crystal & symmetry & method & result \\
\hline
La2RhPd4Sb3 & P-4m2 & r²SCAN & number of electrons in occupied 4d states per Pd atom 9.3; occupied Pd 4d band centre relative to E_F -3.38 eV; number of electrons in occupied 5s states per Sb atom 1.5; occupied Sb 5s band centre relative to E_F -10.10 eV; number of electrons in occupied 5p states per Sb atom 3.4; occupied Sb 5p band centre relative to E_F -3.59 eV \\
Nb5Si2As & I4/mcm & r²SCAN & number of electrons in occupied 4p states per As atom 3.5; occupied As 4p band centre relative to E_F -4.90 eV \\